We ran DFT (r2SCAN) on Al2CuRu (No. 123) and found that its θD from the mean sound velocity is 526.9 K. We ran DFT-PBEsol on NiW3 (No. 221) and found that its θD from the mean sound velocity is 314.1 K. When AlB2-type yttrium diboride is calculated with DFT-PBEsol, the θD from the mean sound velocity is 796.4 K. When calcite LuBO3 (R-3c) is calculated with DFT-PBEsol, the θD from the mean sound velocity is 460.0 K. We ran DFT-PBEsol on Mo2Ti (No. 139) and found that its θD from the mean sound velocity is 442.0 K. When BaGe2 (P-3m1) is calculated with DFT-PBEsol, the θD from the mean sound velocity is 253.1 K. When AsMg3Sb (No. 12) is calculated with PET-OMAD-S (machine-learned potential), the θD from the mean sound velocity is 269.1 K. We ran DFT-PBE on Pb3Se4Sr (No. 221) and found that its θD from the mean sound velocity is 202.7 K. We ran DFT-PBEsol on Co2RhTa (No. 123) and found that its θD from the mean sound velocity is 482.6 K. We ran DFT-PBEsol on AlCuPt2 (No. 156) and found that its θD from the mean sound velocity is 322.6 K. We ran DFT-PBEsol on ordered Sn0.25Si0.75 (No. 42) and found that its θD from the mean sound velocity is 361.5 K. When silver nitrate (No. 167) is calculated with DFT-PBEsol, the θD from the mean sound velocity is 216.1 K.